DFT-r2SCAN predicts that rock-salt mercury oxide has a magnetic moment of 0.00 μB/atom. DFT-r2SCAN predicts that Bi6O12W in R-3 has a magnetic moment of 0.00 μB/atom. r2SCAN+rVV10 predicts that In3S4 in R-3m has a magnetic moment of 0.00 μB/atom. DFT-PBEsol gives N3Ti4Zn in P63/mmc a magnetic moment of 0.00 μB/atom.